CF₃C(O)CC(CF₃)O* dissociation into CC(CF₃)O* and CF₃CO* on Ir(100) by harmonic transition-state theory on r²SCAN+rVV10//rev-vdW-DF2 (remark: the same calculation in rev-vdW-DF2 missed its lab check on barriers) → log10 of the forward rate constant in s⁻¹ at 200 °C 1.7, log10 of the forward rate constant in s⁻¹ at 300 °C 3.7, log10 of the forward rate constant in s⁻¹ at 400 °C 5.1, log₁₀(k_−1/s⁻¹), reverse step, per site with θ = 1 for each reacting adsorbate, T = 300 °C 1.7